{"formula": "tetragonal intermetallic Ti2VMo5", "sg": "I4/mmm", "case": "neutral vanadium vacancy defect (Va_V), cell size N_atoms = 32", "xc": "PBEsol", "density of states within about 0.4 eV of the Fermi level [states/eV per atom]": 0.983}
{"formula": "orthorhombic intermetallic MoRh2", "sg": "Cmcm", "xc": "r2SCAN", "density of states within about 0.4 eV of the Fermi level [states/eV per atom]": 0.756}